HfZn (Pm-3m), (110) surface by DFT (r2SCAN) => surface energy per unit area 1.95 J/m2